Within rev-vdW-DF2//r2SCAN+rVV10, H2O2/Si(100)-(2×1) with NH2 and H on opposite ends of each dimer and every NH2 on the same side of the row (coverage 0.85 per nm², reacted: split into OH2 (unbound) and O (on Si), 1 O-O and 1 O-H bonds opened and 1 O-H bond formed) (remark: not checked against measurements; other products may be lower) is found to have a reactive adsorption energy from the gas (negative if exothermic) of -5.65 eV. GeF4 adsorbed on silanol-terminated α-cristobalite SiO2(101), 4.9 single (non-geminal) silanols per nm² (coverage 0.61 per nm², reacted: split into GeOHF3 (with OH from the surface, unbound) and F (on Si), 1 Ge-F bond opened) was studied in ωB97M-V//r2SCAN+rVV10 (remark: the same calculation in r2SCAN+rVV10 missed its lab check; other products may be lower), where its reactive adsorption energy from the gas (negative if exothermic) equals -0.88 eV.